With DFT-PBEsol, we obtain for a neutral Ag-on-Pd antisite in WPd2Ag (P4/mmm) (32-atom cell, from the pure elements) a formation energy of 0.93 eV.
With DFT-HSE06, we obtain for a two-dimensional crystal of Pt3SSe2Te3 (Cm) (N = 2 layers) a density of states within about 0.2 eV of the Fermi level of 0.152 states/eV per atom.